- the reaction SiH2F2* → SiH2F* + F* on Ni/Si-terminated NiSi(111): r2SCAN+rVV10//rev-vdW-DF2 (remark: the same calculation in rev-vdW-DF2 missed its lab check) activation barrier from the adsorbed reactant 0.53 eV, energy of the transition state relative to the gas-phase reactant 0.23 eV
- conversion of surface-bound WBr₅ and BH₂ into surface-bound WBr₄ and BH₂Br on W(110): optB88-vdW//rev-vdW-DF2 (remark: this method puts whole depositions too far uphill) reaction energy (each species adsorbed separately) -0.19 eV
- free sheet of graphene, one impact of a neutral 35 eV Ar atom, normally incident, aimed 1.10 Å from one top-layer C atom and 1.11 Å from another, substrate temperature 0 K, depths relative to the highest substrate atom, negative above it: r2SCAN molecular dynamics (remark: one trajectory, not a mean) kinetic energy of the projectile (at 1 fs) 35.02 eV, kinetic energy of the projectile (at 6 fs) 34.61 eV, kinetic energy of the projectile (at 11.1 fs) 31.51 eV, kinetic energy of the projectile (at 16.7 fs) 19.88 eV, kinetic energy of the projectile (at 19.5 fs) 12.97 eV, kinetic energy of the projectile (at 27.1 fs) 2.18 eV
- RP-structured Ba$_{2}$HfO$_{4}$, P42/ncm film, (001) orientation, biaxial strain of +2%, a ≤ b along the ideal Ruddlesden-Popper axes: DFT-LDA (remark: not checked against measurements; functionals give different space groups) lattice constant a 4.197 Å, lattice constant b 4.197 Å, lattice constant c 13.038 Å, volume per formula unit 114.85 Å³, mean bond angle at the anions that join octahedra 176.8 degrees
- one In atom on a substrate-free 1H-MoSe$_{2}$ single layer with an isolated Se vacancy in the upper atomic plane of Se, adsorption from the upper side, relaxed: r2SCAN+rVV10 (remark: this method missed its lab check) height above the sheet's mid-plane 2.81 Å
- F on O's site in amorphous InGaZnO4 (cooled at 270 K/ps), charge -1, as a fluoride ion, with two electrons trapped near it, with F bonded to Zn at 2.00 Å, Zn at 2.17 Å: r²SCAN (remark: a learned potential made the glass) highest harmonic wavenumber of the defect's atoms, with the host held 310 cm-1, Bader charge of that F -0.82 e
- monoclinic hafnium oxide in P2$_{1}$/c, no. 14, Au$_\text{Hf}$, net magnetization 0 μB (q = -3), 1 μB (q = -4): HSE (remark: it has rearranged away from the named sites; one charge is never the lowest (negative U); such values missed their lab check) relaxation energy (charge -3, from the geometry of charge -4) 1.94 eV, Huang Rhys factor (charge -3, from the geometry of charge -4) 85, effective phonon energy (charge -3, along the -3/-4 configuration coordinate) 20 meV, effective phonon energy (charge -4, along the -3/-4 configuration coordinate) 18 meV
- the reaction CH3NH2* → CH3* + NH2* on Mo/N-terminated β-Mo2N(001): r2SCAN+rVV10//rev-vdW-DF2 (remark: not checked against measurements) reaction energy (each species adsorbed separately) -0.55 eV
- clean AlN(10$\bar{1}$0) surface, etch step *NH + HBr(g) → Br (on 1 Al) + *NH-H (HBr splitting its H-Br bond; once the site has reacted with 1 HBr), A$_{cell}$ = 0.93 nm²: RPBE//r2SCAN+rVV10 (remark: not checked against measurements) activation barrier (from the adsorbed state) 0.48 eV, transition-state energy (relative to the separated reactants) 0.25 eV, reverse barrier 1.93 eV
- the gas-phase reaction Ga(nacnac) → Ga + nacnac, nacnac: N,N'-dimethyl-2,4-pentanediiminato: a collision-limit estimate on ωB97M-V//PBE0-D3(BJ) (remark: not checked against measurements) log10 of an upper bound on the high-pressure rate constant in s⁻¹ (200 °C) -24.0, log10 of an upper bound on the high-pressure rate constant in s⁻¹ (300 °C) -16.7, log10 of an upper bound on the high-pressure rate constant in s⁻¹ (400 °C) -11.5
- tetragonal TiPt$_{8}$ in I4/mmm, no. 139, r2SCAN-relaxed structure: r2SCAN + spin-orbit coupling mean Fermi velocity 4.24 ×10⁵ m/s
- a-InGaZnO (In:Ga:Zn = 2:1:1), O atom (bonded to 2 In and 1 Ga; 3.51 Å from the defect) at an O vacancy (charge +2; the missing O was bonded to 4 In; nearest metals In at 2.1 Å, In at 2.5 Å, In at 2.6 Å, In at 2.7 Å and Zn at 3.6 Å): HSE06 on r2SCAN geometries (remark: such values missed their lab check; a learned potential made the glass) quadrupole coupling C_Q of ¹⁷O 3.86 MHz
- Mo(110)-(2×1)-O (θ = 1/2, 3-fold hollow sites), surface Mo atom (bonded to O and 10 Mo, and to C of the adsorbate; 0.9 Å below the adsorbate-free surface's top heavy atom) beside intact adsorbed AlMe3, coverage 0.89 × 10¹⁴ cm⁻²: PBEsol ΔSCF on r2SCAN+rVV10 geometries (remark: its lab check passed, but had no case like this; at best metastable, as a reacted form is lower) core-level Mo 3d5/2 binding energy (from the Fermi level, calibrated to one measured line) 228.12 eV, core-level Mo 3d5/2 binding-energy shift (relative to the substrate's own line) 0.23 eV
- a-InGaZnO (In:Ga:Zn = 1:1:2), Ga atom (bonded to 4 O at 1.82 to 1.89 Å), quenched sample no. 5, free of defects: r2SCAN with semicore states (remark: such values missed their lab check; a learned potential made the glass) quadrupole coupling C_Q of ⁷¹Ga 18.8 MHz
- cubic yttrium oxide, Cl$_\text{O}$, lowest formation energy configuration for each q: r²SCAN (remark: not checked against measurements) relaxation volume (charge +1, Fermi level at the valence band top) 11.8 Å³, relaxation volume (charge +1, Fermi level at the conduction band bottom) 16.2 Å³, slope of the formation energy with tensile biaxial strain in the (001) plane (charge +1, Fermi level at the valence band top, minimum over orientations) -134 meV/%, slope of the formation energy with tensile biaxial strain in the (001) plane (charge +1, Fermi level at the valence band top, maximum over orientations) -74 meV/%, slope of the formation energy with tensile strain under uniaxial stress along [110] (charge +1, Fermi level at the valence band top, minimum over orientations) -107 meV/%, slope of the formation energy with tensile strain under uniaxial stress along [110] (charge +1, Fermi level at the valence band top, maximum over orientations) 10 meV/%
- gaseous MoH2F4, name: tetrafluorodihydridomolybdenum: ωB97X-D3(BJ) H-Mo-H angle 59 degrees
- polar o-phase (Pca21) Hf$_{0.5}$Zr$_{0.5}$O$_{2}$ (001) film with 6 layers of metal ions and vacuum on both sides, each surface takes up 2 HF per 26 Å² cell, polar direction c, Hf and Zr ordered in alternate layers, face polarities refer to the film as cut: r2SCAN+rVV10 (remark: not checked against measurements; the film left that phase as it relaxed, and what it became depends on the search; sensitive to the arrangement of H; the k-mesh can miss a band edge) ionisation energy (polarization's positive face) 6.57 eV, ionisation energy (polarization's negative face) 6.57 eV, electron affinity (polarization's positive face) 2.06 eV, electron affinity (polarization's negative face) 2.06 eV, computed band gap (counting any surface states) 4.51 eV
- 3C-SiC in F-43m, 300 K, relaxation-time approximation: r2SCAN + Boltzmann transport (3- and 4-phonon and isotope scattering) phonon mean free path (below which 10% of the heat is carried) 71 nm, phonon mean free path (below which 50% of the heat is carried) 580 nm, phonon mean free path (below which 90% of the heat is carried) 17000 nm
- the reaction SiHOC(CF3)(CHC(CF3)(O))* → SiOC(CF3)(CHC(CF3)(O))* + H* on Ir(111): harmonic transition-state theory on rev-vdW-DF2 (remark: this method missed its lab check on barriers) log10 of the forward rate constant in s⁻¹ (200 °C) 9.6, log10 of the forward rate constant in s⁻¹ (300 °C) 10.3, log10 of the forward rate constant in s⁻¹ (400 °C) 10.7, log10 of the backward rate constant in s⁻¹ (300 °C, per site at unit coverages) 9.4
- a-Si$_{2}$N$_{2}$O, reaction Si-N + NH3 → Si-NH2 + H-N of one molecule with one Si-N bond, a single 1.69 Å bond taken as typical, Si under attack has 1 Si–O and 3 Si–N bonds, leaving N bridges 3 Si with angles of 90° and 156° to the attacked bond: rev-vdW-DF2 on r2SCAN+rVV10 geometries (remark: not checked against measurements; a learned potential made the glass) energy of the molecule beside the bond before it reacts (relative to the free gas and the empty glass) 0.95 eV
- gas-phase reaction BCl$_{3}$ + HI → BCl$_{2}$I + HCl: transition-state theory with Eckart tunneling on ωB97M-V//ωB97X-D3(BJ) (remark: this method missed its lab check on rates) log10 of the rate constant in cm³ molecule⁻¹ s⁻¹ (100 °C, high-pressure limit) -28.3, log10 of the rate constant in cm³ molecule⁻¹ s⁻¹ (200 °C, high-pressure limit) -25.0, log10 of the rate constant in cm³ molecule⁻¹ s⁻¹ (300 °C, high-pressure limit) -22.8, log10 of the rate constant in cm³ molecule⁻¹ s⁻¹ (400 °C, high-pressure limit) -21.2
- BuNH2 adsorbed on Si(100)-(2×1), with one Cl on each dimer atom, molecular adsorption, coverage 0.85 nm⁻²: r2SCAN+rVV10 net Bader charge on the adsorbate 0.04 e, vacuum level shift on adsorption -0.98 eV
- bare Ru(0001), reaction tBuCOOH → O2CtBu* + H* (by O-H scission; tBuCOOH = pivalic acid), 1.01 nm² cell, gas at 10 Pa: transition-state theory on optB88-vdW//r2SCAN+rVV10 (remark: r2SCAN+rVV10 missed its lab check on sticking probabilities; assumes that the H is carried off) log10 of the net rate per site in s⁻¹, ignoring competing reactions (150 °C) 4.4, log10 of the net rate per site in s⁻¹, ignoring competing reactions (250 °C) 4.4, log10 of the net rate per site in s⁻¹, ignoring competing reactions (350 °C) 4.3, log10 of the net rate per site in s⁻¹, ignoring competing reactions (450 °C) 4.2
- C$_{2}$H$_{5}$(ads) → C$_{2}$H$_{4}$(ads) + H(ads) on Si-terminated tetragonal MoSi$_{2}$(112): RPBE//rev-vdW-DF2 activation barrier from the adsorbed reactant 1.93 eV